Calculated properties

HfZrO4 (Pc), La on Zr's site next to Ta on Hf's site, polar orthorhombic phase, Hf and Zr in alternate (001) planes, charge -1, spin 1/2, about C1 symmetry, nucleus: Zr with 7 O at 2.04 to 2.26 Å, 3.45 Å from the atom with the most spin; r²SCAN on HSE06 geometries (remark: not checked against measurements); ⁹¹Zr quadrupole coupling constant CQ -13.9 MHz
monoclinic ZrO2, defect pair of substitutional scandium on the zirconium site and substitutional tantalum on the zirconium site, charge -1, spin 1/2, about C1 symmetry, nucleus: Zr with 7 O at 2.05 to 2.28 Å, 3.45 Å from the atom with the most spin; r²SCAN on HSE06 geometries (remark: not checked against measurements); ⁹¹Zr quadrupole coupling constant CQ -22.7 MHz
ZrSiO4 (I41/amd), P on Si's site next to a vacancy of Si, charge 0, spin 1/2, about Cs symmetry, nucleus: Zr with 8 O at 2.11 to 2.27 Å, 4.83 Å from the atom with the most spin; HSE06; ⁹¹Zr quadrupole coupling constant CQ -14.4 MHz; asymmetry parameter η 0.22; net spin within the atom's Voronoi cell -0.001 electrons